Computed values

CuAl7 (Pmmm) / DFT-PBEsol (remark: doubtful) / density of electronic states g(E) within roughly 0.4 eV on either side of the Fermi level 0.368 states/eV per atom
trigonal FeCoNi (P3m1, #156) / DFT-r2SCAN / density of electronic states g(E) within roughly 0.4 eV on either side of the Fermi level 0.929 states/eV per atom / spin polarization near the Fermi level -71.99 % / largest on-site spin moment 2.754 Bohr magnetons